DFT results

At the r²SCAN level, Y2FeCoGe4 (space group C2) shows a mean atomic volume of 17.7 A^3/atom.